Computed values

Formula	Symmetry	Theory	Theoretical smallest direct gap [eV]
BiSb3Se4Te2	Pm	HSE06@PBE	0.858